Within r2SCAN+U, BaMgVF6 (P-31c) is found to have a minimum Mg–F interatomic distance of 1.99 angstrom, a minimum V–F interatomic distance of 2.09 angstrom and a minimum Ba–F interatomic distance of 2.61 angstrom.
YInTe2 (C2/m) was studied in r2SCAN+rVV10, where its Vzz(Y) equals -0.52 ×10²¹ V/m², its EFG asymmetry (Y) equals 0.65, its Vzz(In) equals 6.09 ×10²¹ V/m², its EFG asymmetry (In) equals 0.80, its magnitude of CQ(In) equals 114 MHz and its In NQR frequency ν_NQR (highest line) equals 17.9 MHz.